Computed values

formula	space group	functional	remark	top optical phonon [cm⁻¹]
orthorhombic RbAg₂H₃	Immm	PBEsol	without LO-TO splitting	1293
monoclinic ScBiSb₂Se₂Te₄	Pm	r2SCAN+D3(BJ)	without LO-TO splitting	232